Within LDA, TaZr₂HfO₈ (C222) (remark: doubtful) is found to have a density of states within about 0.4 eV of the Fermi energy of 0.296 states/eV per atom.
Cu₂NiCo₂ (Immm) was studied in PBEsol, where its density of states within about 0.2 eV of the Fermi energy equals 0.934 states/eV per atom, its spin polarisation in the vicinity of the Fermi level equals -59.94 % and its largest on-site spin moment equals 1.547 Bohr magnetons.
IrCo (R-3m) was studied in optB88-vdW, where its net magnetization equals 0.00 Bohr magnetons per atom.
Hf2ZrGeO8 (Pmm2) was studied in AM05, where its cell volume per atom equals 10.7 Å³ per atom.
Within SevenNet-0 (machine-learned potential), AlSc₂N₃ (P-3m1) (-1.2% [0001] uniaxial strain) is found to have an E(ε) − E(0) of 1.645 meV/atom and a tension-positive uniaxial stress of -4.196 GPa.
Within r²SCAN+SOC, PbSiGe2 (Pmm2) (on the lattice of SnSiGe2) (remark: doubtful) is found to have a density of states within about 0.2 eV of the Fermi energy of 0.055 states/eV per atom.
Al₂Mg₃Pd₃ (Pmm2) was studied in PBE, where its calculated VBM–CBM gap equals 0.00 eV.
LaBN₂ (P-1) was studied in PBEsol, where its calculated VBM–CBM gap equals 2.08 eV.
Within HSE06@PBE, PdSrBaO₃ (Imm2) is found to have a calculated lowest direct band-gap energy E_dir of 2.404 eV.
Within AM05, TiPbSr₂O₆ (P4/mmm) is found to have a me* of 0.20 m₀.
aluminium arsenide (AlAs) (sheared by +3% between the [001] and [110] axes) was studied in GW (G0W0@PBE), where its calculated lowest direct band-gap energy E_dir equals 2.327 eV. In the lab, unstrained AlAs (F-43m) shows a smallest direct gap of 2.9 eV (300 K).
NbHfN₂ (P3m1) was studied in PBE, where its formation energy per atom equals -0.95 eV/atom.
Within PBE, GePSe3 (P21/c) is found to have a formation energy per atom of -0.14 eV/atom.
AgTa₃ (Pm-3m) was studied in PET-OMat-S (machine-learned potential), where its cell volume per atom equals 18.0 Å³ per atom.
Within r2SCAN, ordered Zr₀.₅Ti₀.₅N (P4/mmm) is found to have a cell volume per atom of 10.9 Å³ per atom.
Within r2SCAN, T2-Ta₅B₂Si (I4/mcm) is found to have a formation energy per atom of -0.72 eV/atom.